Simulation summary

HSEsol gives ordered Ga$_{2}$Si$_{0.5}$Ge$_{0.5}$Te (space group No. 82) a hole effective mass m$_{h}$* harmonically averaged over directions of 0.146 mₑ.

HSE06 predicts that a substitutional Ca impurity at the Sc site (CaSc) (site 2 of 2) in YSc$_{4}$In$_{3}$N$_{8}$ (space group No. 10) (1 in every 12 substituted) has a ΔE$_{sub}$ of 3.87 eV.

BLYP+D3(BJ) predicts that the neutral Tl vacancy (VTl) in K$_{2}$TlInO$_{4}$ (space group No. 10) (periodic cell with 32 atoms) has a M$_{tot}$ per cell of 3 μB and a largest local magnetic moment (spin contribution) of 0.421 μB.

HSE06 gives the Na$_{2}$ZrTeO$_{6}$(11$\bar{2}$0) surface (space group No. 148) (film thickness 11.1 Å) a computed smallest direct gap of 4.076 eV.

SOGGA11 predicts that Sr$_{3}$Pt$_{8}$Zn (space group No. 8) has a density of states within about 0.4 eV of the Fermi energy of 0.492 states/eV per atom.

HSE06 predicts that the (010) surface of MgNiSi (space group Pnma) (4.0 Å film) has a computed energy band gap of 0.00 eV.

r2SCAN gives a substitutional Si impurity at the Al site (SiAl) (next to 8 Al, 2 Nb, 1 Ta and 1 W) in TaNbWAl$_{9}$ (space group No. 42) (1 in every 27 substituted) a unit-cell parameter a of 5.389 Å, a unit-cell edge length b of 8.454 Å, a lattice parameter c of 16.17 Å, a ⟨d$_{NN}$⟩ (dopant site, 12-fold coordination) of 2.777 Å and a relative change in mean atomic volume of -0.343 %.

MS-B86bl predicts that a 2D sheet of Ta$_{2}$CSb$_{2}$ (space group No. 166) (number of layers: 1) has a density of states within about 0.2 eV of the Fermi energy of 0.406 states/eV per atom.

HSE06 predicts that a substitutional Pb impurity at the Ga site (PbGa) in ordered AgGaS$_{1.5}$Te$_{0.5}$ (space group No. 5) (1 in every 8 substituted) (remark: doubtful: it includes the strain energy of another functional's geometry) has a ΔE$_{sub}$ of 1.93 eV.

r2SCAN predicts that a substitutional Sn impurity at the Si site (SnSi) in Cu$_{2}$ZnSiSe$_{2}$Te$_{2}$ (space group No. 42) (1 in every 4 substituted) has a unit-cell parameter a of 8.145 Å, a unit-cell edge length b of 8.266 Å, a lattice parameter c of 11.55 Å, a ⟨d$_{NN}$⟩ (dopant site, 4-fold coordination) of 2.669 Å and a relative change in mean atomic volume of 2.112 %.

r2SCAN gives the Sc$_{2}$Co$_{3}$Ga(10$\bar{1}$0) surface (space group No. 194) (film thickness 8.6 Å) a density of states within about 0.2 eV of the Fermi energy of 0.623 states/eV per atom, a DOS spin polarization near E$_{F}$ of -17.54 % and a largest local magnetic moment (spin contribution) of 1.867 μB.

WC predicts that a substitutional Sr impurity at the Y site (SrY) in YB$_{2}$C$_{2}$ (space group No. 140) (1 in every 8 substituted) (remark: doubtful: it includes the strain energy of another functional's geometry) has a ΔE$_{sub}$ of 1.10 eV.

optPBE-vdW predicts that a 2D sheet of Zr$_{3}$TaTe$_{8}$ (space group No. 166) (N = 2 layers) (remark: doubtful) has a density of states within about 0.2 eV of the Fermi energy of 0.390 states/eV per atom.

vdW-DF-cx predicts that a neutral Co vacancy in FeCoSn4 (space group I422) (24-atom cell, from the pure elements) (remark: doubtful: it includes the strain energy of another functional's geometry) has a defect formation energy of 0.38 eV.

r2SCAN predicts that the (101) surface of Ti2VGe2 (space group P4/mbm) (6.2 Å film) has a surface energy γ of 2.21 J m⁻².

MACE-MPA-0 (machine-learned potential) predicts that a substitutional Bi impurity at the Sb site (BiSb) (site 2 of 2) in BaAgSb (space group No. 187) (1 in every 12 substituted) has a ΔE$_{sub}$ of 0.39 eV.

TASK gives a (010) film of Cd4ZnS5 (about 10 Å thick ({110} on the underlying cubic axes), with Se for the outermost S) an ionisation energy of 5.89 eV.

MACE-MPA-0+D3(BJ) (machine-learned potential) gives the platinum disulfide(001) surface (space group No. 227) (film thickness 10.0 Å) a surface energy γ of 1.11 J m⁻².

HSE06 gives Sc2AsPO8 (space group Amm2) a computed energy band gap of 5.24 eV.

rVV10 predicts that a substitutional Sb impurity at the Sn site (SbSn) (site 2 of 2) in ZrTaSn$_{2}$S$_{8}$ (space group No. 10) (1 in every 4 substituted) has a density of states within about 0.4 eV of the Fermi energy of 0.348 states/eV per atom.

r2SCAN gives a substitutional In impurity at the B site (InB) in NaBTiO$_{4}$ (space group No. 82) (1 in every 5 substituted) a unit-cell parameter a of 4.916 Å, a lattice parameter c of 7.716 Å, a ⟨d$_{NN}$⟩ (dopant site, 4-fold coordination) of 2.024 Å and a relative change in mean atomic volume of 5.743 %.

r2SCAN gives a neutral Pb-on-Se antisite (next to 6 Sn) in Pb3Sn3S4Se2 (space group P3m1) (36-atom cell) an avg. 1NN radial relaxation around the defect (+ outward, − inward) of 0.018 Å and a largest atomic shift in the host crystal of 0.253 Å.

r2SCAN+D3(BJ) predicts that ordered GeGaBiSe$_{0.75}$S$_{0.25}$ (space group No. 156) (remark: doubtful) has a hole effective mass m$_{h}$* harmonically averaged over directions of 0.257 mₑ.

r2SCAN+D3(BJ)-ATM+SOC predicts that the ordered Mg$_{0.5}$Hg$_{0.5}$Se(100) surface (space group No. 33) (film thickness 14.8 Å) (remark: doubtful: it includes the strain energy of another functional's geometry) has a surface energy γ of 0.40 J m⁻².

PET-OMat-S+D3(BJ) (machine-learned potential) predicts that perovskite strontium hafnium sulfide has an E$_{form}$ of -1.98 eV/atom.

GAM gives the (110) surface of Mn3Au4 (space group I4/mmm) (4.7 Å film) (remark: not the ground state) a density of states within about 0.2 eV of the Fermi energy of 0.549 states/eV per atom, a DOS spin polarization near E$_{F}$ of -42.65 % and a largest local magnetic moment (spin contribution) of 4.245 μB.

r2SCAN gives ordered Sn$_{0.25}$Ge$_{0.5}$Si$_{0.25}$Te$_{0.5}$S$_{1.5}$ (space group No. 1) an alloy formation enthalpy from the P$\bar{4}$ parent compounds SnGe$_{2}$SiTe$_{8}$ and SnGe$_{2}$SiS$_{8}$ of 19.03 meV per atom.

r2SCAN gives a neutral Ir-on-Pt antisite in Mo6IrPt (space group Pm-3) (32-atom cell) an avg. 1NN radial relaxation around the defect (+ outward, − inward) of -0.010 Å and a largest atomic shift in the host crystal of 0.010 Å.

HSE06 gives a slab model of the (110) surface of La$_{2}$AlSi (approximately 10 Å thick, indexed in the ordered unit cell, with Y on the outermost La sites) a computed energy band gap of 0.00 eV.

r2SCAN predicts that CrNiGe (space group No. 63) has a density of states within about 0.4 eV of the Fermi energy of 0.479 states/eV per atom and a largest local magnetic moment (spin contribution) of 3.031 μB.

HSE06 gives a substitutional B impurity at the N site (BN) (next to 6 Nb) in Nb$_{3}$MoN$_{4}$ (space group No. 187) (1 in every 16 substituted) a density of states within about 0.4 eV of the Fermi energy of 0.253 states/eV per atom.

r2SCAN+rVV10 predicts that Ti$_{5}$Se$_{4}$ (space group No. 87) has a density of states within about 0.4 eV of the Fermi energy of 0.726 states/eV per atom.